{"formula": "AgCuF6Hg", "sg": "No. 102", "xc": "DFT-HSE06", "computed energy gap [eV]": 0.8}
{"formula": "Cr8FeMn3O16", "sg": "No. 8", "xc": "DFT-HSE06", "computed energy gap [eV]": 2.9}
{"formula": "K2O8S2", "sg": "No. 2", "xc": "DFT-HSE06", "computed energy gap [eV]": 6.3}
{"formula": "ordered Na0.5Li0.5CuF4", "sg": "No. 97", "xc": "DFT-HSE06", "computed energy gap [eV]": 3.8}
{"formula": "Bi2O12S3", "sg": "No. 15", "xc": "DFT-HSE06", "computed energy gap [eV]": 5.7}
{"formula": "Cs3F8MgRb3", "sg": "No. 166", "xc": "DFT-r2SCAN", "computed energy gap [eV]": 5.2}
{"formula": "Na4S5U", "sg": "No. 87", "xc": "DFT-HSE06", "computed energy gap [eV]": 2.1}
{"formula": "CuHfNi", "sg": "No. 63", "xc": "DFT-r2SCAN", "computed energy gap [eV]": 0.0}